Q: What does r²SCAN give for CaYCo2C2 [#115]?
A: The density is 4.76 g/cm³, the energy above the convex hull of competing phases is 114 meV atom⁻¹, the E_coh per atom is 5.30 eV per atom and the Fermi-level density of states is 0.51 per eV per atom.

Q: What does r²SCAN give for Ba3MgTe4 [Pnma]?
A: The density is 5.02 g/cm³, the energy above the convex hull of competing phases is 121 meV atom⁻¹ and the E_coh per atom is 3.85 eV per atom.